Calculated properties

r²SCAN+D3 gives amorphous As33Ga13S41.6Se12.4 (remark: a learned potential made the glass) an energy of formation (E_form) of -0.233 eV per atom.